| Crystal | Symmetry | Case | Method | Result |
|---|---|---|---|---|
| Ti6MoFe | I4/mmm | - | DFT-HSE06 | calculated VBM–CBM gap 0.0 eV |
| CrV3P4 | Pm | +2% biaxial strain in the (001) plane | DFT-PBEsol | electronic DOS in a window of about ±0.2 eV centered on the Fermi energy 0.558 states/eV per atom; E_strained − E_unstrained 8.964 meV per atom; average in-plane stress (tensile positive) 5.489 GPa |
| SnPtO4 | Cmmm | +0.75% biaxial strain in the (100) plane | DFT-PBEsol | E_strained − E_unstrained 2.178 meV per atom; average in-plane stress (tensile positive) 3.966 GPa |
| Ag6 Co3 Cu6 Ru1 | Pm | +1% uniaxial strain along [100], other dimensions held | DFT-PBEsol | average nearest-neighbor distance ⟨d_NN⟩ 2.603 Å; shortest Ag–neighbor distance in the first coordination shell 2.658 Å; longest Ag–neighbour distance in the first coordination sphere 2.828 Å |